Simulation summary

octafluorocyclobutane adsorbed on W(110), with half a layer of O in threefold hollows (2×1), molecular adsorbate, areal density 0.88 nm⁻² / r2SCAN+rVV10 / shortest nonbonded distance from adsorbate F to surface W 3.41 Å